According to r2SCAN meta-GGA, Ba3Co(CN)3 (space group P63/m) has a number of 5p electrons per barium atom in filled states of 5.9, a DOS-weighted average of E − E_VBM over occupied Ba 5p states of -13.82 eV, a number of 3d electrons per cobalt atom in filled states of 7.8, a DOS-weighted average of E − E_VBM over occupied Co 3d states of -2.07 eV, a number of 2p electrons per carbon atom in filled states of 2.8 and a DOS-weighted average of E − E_VBM over occupied C 2p states of -5.42 eV. At the r2SCAN meta-GGA level, V3Rh4Zn (space group Pmma, no. 51) shows a number of 3d electrons per vanadium atom in filled states of 3.8, an occupied V 3d band centre relative to EF of -2.20 eV, a number of 4d electrons per rhodium atom in filled states of 8.3, an occupied Rh 4d band centre relative to EF of -3.19 eV, a number of 3d electrons per zinc atom in filled states of 9.9 and an occupied Zn 3d band centre relative to EF of -7.43 eV.